Calculated properties

Q: What does HSE06-D3(BJ)//r2SCAN+rVV10 give for the reaction O-H* + MoO2Cl2 → O-MoO2Cl* + HCl (first ligand exchange) on hexagonal wurtzite ZnO(0001) surface hydroxylated with 5.6 bridge-bonded OH per nm² (1.08 nm² cell) (remark: not checked against measurements; the polar slab has an unscreened field)?
A: The reaction energy from separated reactants to separated products is -1.78 eV, the ΔE_rxn from the separated reactants to the separated products, at the most favourable site found is -2.19 eV, the reaction energy from separated reactants to adsorbed products, before desorption is -2.12 eV and the energy cost of desorbing the gaseous product from the surface is 0.35 eV.